Computed values

When a gold atom occupying a rhodium lattice site in tetragonal ordered RhGa$_{0.25}$Al$_{0.75}$ [P4/mmm] (substituted fraction x = 1/16) is calculated with r2SCAN, the density of states within about 0.4 eV of the Fermi energy is 0.425 states/eV per atom.
When tetragonal Ti$_{6}$CN$_{2}$ [P4$_{2}$/mnm] is calculated with r2SCAN+D3(BJ)-ATM, the density of states within about 0.4 eV of the Fermi energy is 0.499 states/eV per atom.